Q: What does rev-vdW-DF2//r²SCAN+rVV10 give for the etch step HCl(g) → Cl (on 1 Ti) + H (on 1 O) (HCl splitting its H-Cl bond, starting over Ti and O) on clean TiO$_{2}$-terminated (001) surface of tetragonal SrTiO$_{3}$ (1.21 nm² cell) (remark: not checked against measurements)?
A: The reaction energy (from the separated reactants to the product) is -1.65 eV.

Task: estimate the RPBE//r²SCAN+rVV10 result for the reaction O(surface) + 2 HBr(g) → 2 Br(surface) + H2O(g) on initially bare α-Al2O3(0001), after replacing 0.7 O per nm² by 2 Br each (1.37 nm² cell) (remark: not checked against measurements).
Answer: mean reaction energy (from zero up to this coverage) -1.95 eV